Computed values

formula  symmetry  system  method  remark  result
Pb3Sn2Se2Te3  I4mm  -3% uniaxial strain along [110]  PBE  doubtful: the gap is so narrow that the bands may be inverted  m_h* (harmonic average over directions) 0.221 mₑ
FeS  P4/nmm  -0.8% biaxial strain in the (001) plane  LDA  without LO-TO splitting  highest-frequency Γ mode without LO–TO splitting 439 cm-1
SrMnSi2  I4/mmm  at 2 GPa  SCAN  -  spin polarization P close to the Fermi level -18.03 %; maximum spin magnetic moment on a single atom 2.629 μB
Ba2OPbSr  P4/mmm  +1.2% biaxial strain in the (001) plane  PET-MAD-S 1.6 (machine-learned potential)  -  atomic volume 32 Å³/atom
FeNi  R-3m  -  LDA  doubtful: it includes the strain energy of another functional's geometry  energy relative to the CsCl-type phase -113.0 meV/atom
ordered Hf0.5Zr1.5Au3In3  I-42m  -2.4% biaxial strain in the (001) plane, other dimensions held  PBE  doubtful  strain energy per atom 18.89 meV/atom
NbSn2SSe5  -  sheet  r2SCAN  -  calculated energy band gap 0.0 eV
Al2ClP  R-3m  -  PET-OMAD-S (machine-learned potential)  -  atomic volume 19 Å³/atom